formula & symmetry & case & theory & result & experiment \\
\hline
Sr4LaAsSe4 & P42/m & (100) surface & r2SCAN+rVV10 & surface energy 0.70 J/m² & - \\
SiO2 & P6/mmm & - & r²SCAN & energy of formation -2.99 eV per atom & SiO2 (alpha, P3121): formation enthalpy = -910.94 kJ/mol, or -3.1471 eV/atom (298 K) \\
CdBe31Te32 & P-43m & - & HSE06 & energy of formation -0.49 eV per atom & - \\
Mg5O4Te(150) surface & C2 & - & r²SCAN & surface energy 0.32 J/m² & - \\
SrLa11Mo11TcN36 & P1 & - & HSEsol & theoretical band gap with spin-orbit coupling 2.71 eV; density 5.72 g/cm³; energy above competing phases 66 meV/atom & - \\
Nb2Al & P42/mnm & - & r²SCAN & volume 17.1 Å³ per atom & - \\
Ba16CuV7F48 & P-1 & - & r2SCAN+U & density 4.74 g/cm³; energy above competing phases 70 meV/atom; states at Fermi level 0.30 per eV per atom & - \\
Sr(NO3)2 & P21/c & - & HSE06 & theoretical least direct gap 5.63 eV & - \\